* hexagonal LaIr4Zn (P-6m2): r²SCAN real part ε1 of the complex permittivity for 633 nm light -5.4, imaginary permittivity ε″ at 633 nm 25
* tetragonal Ag6GeO4(SO4) (I4_1/amd): r²SCAN real part ε1 of the complex permittivity for 633 nm light 6.3, imaginary permittivity ε″ at 633 nm 1.1
* triclinic LiAg2ZnCl6 (P1): r²SCAN real part ε1 of the complex permittivity for 633 nm light 3.3, imaginary permittivity ε″ at 633 nm 2.0
* Sc4RuInGa2 (R-3m): r²SCAN real part ε1 of the complex permittivity for 633 nm light 3.4, imaginary permittivity ε″ at 633 nm 16